| Crystal | Symmetry | System | Method | Remark | Result | observed |
|---|---|---|---|---|---|---|
| orthorhombic Al₄HfTiO₁₀ | Amm2, No. 38 | under biaxial strain of -2.4% in the (001) plane | r²SCAN | - | directionally averaged hole effective mass (harmonic mean) 0.989 m_e | - |
| NaLiS2 | P63/mmc | +1.6% uniaxial strain along [1-100] | RPBE | doubtful: the differences between the cells may be largely numerical noise or rounding | directionally averaged hole effective mass (harmonic mean) 0.788 m_e | - |
| ZnO | P63mc | - | DFT-LDA | - | directionally averaged hole effective mass (harmonic mean) 0.324 m_e | ZnO (wurtzite, P63mc): hole mass = 0.59 m_e (single value) |
| tetragonal K₃BrI₂ | P4/mmm, No. 123 | - | DFT-LDA | - | directionally averaged hole effective mass (harmonic mean) 0.728 m_e | - |
| K2AuInCl6 | Fm-3m | - | LAK | doubtful | directionally averaged hole effective mass (harmonic mean) 0.672 m_e | - |
| O3-type NaCoO₂ | - | - | GLLB-SC | - | directionally averaged hole effective mass (harmonic mean) 3.775 m_e | - |
| cubic SnZn₃Hf₄O₁₂ | Im3̄, No. 204 | - | mBJ | - | directionally averaged hole effective mass (harmonic mean) 4.445 m_e | - |
| Y2GeSiO7 | Cm | +2% biaxial strain in the (001) plane | GGA-PBEsol | doubtful | directionally averaged hole effective mass (harmonic mean) 2.463 m_e | - |
| tetragonal Al₂AsSb | P4̄m2, No. 115 | +3% (001) biaxial strain, out-of-plane dimension fixed | GGA-PBEsol | - | directionally averaged hole effective mass (harmonic mean) 0.149 m_e; total energy per atom referenced to zero strain 18.47 meV/atom; average in-plane normal stress (+ tensile, − compressive) 3.670 GPa | - |
| trigonal WMoSe₂Te₂ | P3m1, No. 156 | P = 1 GPa | optB88-vdW | - | directionally averaged hole effective mass (harmonic mean) 0.901 m_e | - |
| trigonal MgCdSSe | P3m1, No. 156 | - | GLLB-SC | - | directionally averaged hole effective mass (harmonic mean) 0.564 m_e | - |
| Sc5InN6 | C2/m | +3% biaxial strain in the (001) plane | DFT-LDA | - | directionally averaged hole effective mass (harmonic mean) 0.551 m_e | - |
| AlB5N6 | P-62m | +1.5% uniaxial strain along [1-100] | r2SCAN+D3(BJ) | - | directionally averaged hole effective mass (harmonic mean) 1.068 m_e; total energy per atom referenced to zero strain 4.392 meV/atom; applied uniaxial stress (σ > 0 for tension) 10.06 GPa | - |
| AlNbO4 | Imm2 | +2% biaxial strain in the (001) plane | GLLB-SC | doubtful | directionally averaged hole effective mass (harmonic mean) 3.703 m_e | - |
| tetragonal HfGeSi₄N₈ | I4̄, No. 82 | uniaxial strain ε = +1.5% along [001] | GFN1-xTB (tight binding) | doubtful | directionally averaged hole effective mass (harmonic mean) 6.388 m_e | - |
| monoclinic Sn₃Ge₃N₈ | C2, No. 5 | uniaxial strain ε = -0.5% along [100] | GGA-PBE | - | directionally averaged hole effective mass (harmonic mean) 1.562 m_e | - |
| tetragonal Rb₃NbTe₄ | I4̄2m, No. 121 | - | GGA-PBEsol | doubtful | directionally averaged hole effective mass (harmonic mean) 2.310 m_e | - |
| rhombohedral ZnSiN₂ | R3̄m, No. 166 | +1.8% shear, axes [0001] and [112̄0] | GGA-PBEsol | doubtful | directionally averaged hole effective mass (harmonic mean) 0.659 m_e | - |
| hexagonal La2O3 | P-3m1 | +1.5% biaxial strain in the (10-10) plane | GGA-PBEsol | - | directionally averaged hole effective mass (harmonic mean) 1.475 m_e; total energy per atom referenced to zero strain 2.422 meV/atom; average in-plane normal stress (+ tensile, − compressive) 1.736 GPa | - |
| trigonal MgB₂Cl₈ | P3̄m1, No. 164 | - | PBE+D3(BJ) | doubtful | directionally averaged hole effective mass (harmonic mean) 3.226 m_e | - |
| tetragonal YNbO₄ | P4̄m2, No. 115 | P = 8 GPa | DFT-LDA | - | directionally averaged hole effective mass (harmonic mean) 1.246 m_e | - |
| rhombohedral GaBi₃Al₄O₁₂ | R3, No. 146 | - | r²SCAN | - | directionally averaged hole effective mass (harmonic mean) 2.708 m_e | - |
| tetragonal LuNbO₄ | P4̄m2, No. 115 | - | GGA-PBEsol | - | directionally averaged hole effective mass (harmonic mean) 1.459 m_e | - |
| CdZn2Te3 | P3m1 | - | r²SCAN | - | directionally averaged hole effective mass (harmonic mean) 0.243 m_e | - |
| orthorhombic ZrGe₃O₈ | C222, No. 21 | under biaxial strain of -1% in the (100) plane | GGA-PBEsol | doubtful | directionally averaged hole effective mass (harmonic mean) 2.496 m_e | - |
| orthorhombic Sr₂HfTiO₆ | Amm2, No. 38 | under biaxial strain of -1.5% in the (001) plane | GLLB-SC | doubtful | directionally averaged hole effective mass (harmonic mean) 1.908 m_e | - |
| SnSiO4 | I-4 | +1% biaxial strain in the (110) plane | WC | doubtful | directionally averaged hole effective mass (harmonic mean) 4.829 m_e | - |
| triclinic H₂SeO₃ | P1, No. 1 | P = 4 GPa | r2SCAN+D3(BJ) | - | directionally averaged hole effective mass (harmonic mean) 1.893 m_e | - |
| GaAl3PAs3 | Cm | +1.6% uniaxial strain along [010] | GGA-PBE | - | directionally averaged hole effective mass (harmonic mean) 0.215 m_e; total energy per atom referenced to zero strain 1.926 meV/atom; applied uniaxial stress (σ > 0 for tension) 1.701 GPa | - |
| orthorhombic Ca₃Sn₂O₇ | Cmcm, No. 63 | - | r²SCAN | - | directionally averaged hole effective mass (harmonic mean) 1.837 m_e | - |
| CaCN2 | R-3m | +1.5% shear strain between [0001] and [1-100] | DFT-LDA | - | directionally averaged hole effective mass (harmonic mean) 0.744 m_e; total energy per atom referenced to zero strain -0.007 meV/atom; stress in shear -0.016 GPa | - |
| h-BN | - | under biaxial strain of -1% in the (0001) plane | non-SCC DFTB+LJ (tight binding) | doubtful | directionally averaged hole effective mass (harmonic mean) 0.912 m_e | - |